Calculated properties

With r2SCAN+rVV10, we obtain for LiInS2 [Pna21] a formation energy of -1.1 eV/atom.
With r2SCAN+rVV10, we obtain for wurtzite-derived orthorhombic ZnSnN2 [Pna21, orthorhombic] a formation energy of -0.2 eV/atom.
Calculations on Al1 Te1 Tm2 [Cmcm, orthorhombic] with r2SCAN+rVV10 yield a formation energy of -1.0 eV/atom.
Calculations on As2 Ca1 Zn2 [P-3m1, trigonal] with HSE06 yield a formation energy of -0.8 eV/atom.
Calculations on Sr26ScO27 [Fm-3m] with r²SCAN yield a formation energy of -3.0 eV/atom.
With r2SCAN+rVV10, we obtain for F6 Sb1 Te2 [P-1, triclinic] a formation energy of -2.0 eV/atom.
With optB88-vdW, we obtain for Ca2Cu [Pnma] a formation energy of -0.2 eV/atom.
Calculations on Pd1 Sc4 Te1 [P21/m, monoclinic] with r²SCAN yield a formation energy of -0.8 eV/atom.
With r2SCAN+rVV10, we obtain for chalcopyrite CuBSe2 (no spin) a formation energy of -0.2 eV/atom.
With r²SCAN, we obtain for Al2 Ga2 Ge1 O8 [C2/m, monoclinic] a formation energy of -2.5 eV/atom.
With r²SCAN, we obtain for PdTe5 [P-3m1] a formation energy of -0.1 eV/atom.
With r²SCAN, we obtain for Ag8Al7WO16 [P-3m1] a formation energy of -2.0 eV/atom.
With r²SCAN, we obtain for ScMg2Pt [Cmcm] a formation energy of -0.7 eV/atom.
Calculations on Cr1 W3 [Fm-3m, cubic] with r²SCAN yield a formation energy of 0.1 eV/atom.
Calculations on HgCr2Se4 [Fd-3m] with r²SCAN yield a formation energy of -0.7 eV/atom.
With r²SCAN, we obtain for Al1 O6 Ta2 [Cmmm, orthorhombic] (no spin) a formation energy of -3.1 eV/atom.